Computed values

* FeMn3Hf2 [R-3m, #166], neutral Mn antisite on the Hf site (MnHf), periodic cell with 24 atoms: PBEsol (remark: doubtful: the average over energy may be far from the value at the Fermi level itself, and can even change the other way) electronic DOS in a window of about ±0.4 eV centered on the Fermi energy 1.122 states/eV per atom
* Pd3Te2 [R32, #155], (0001) facet, 10.6 Å thick: HISS work function 5.3 eV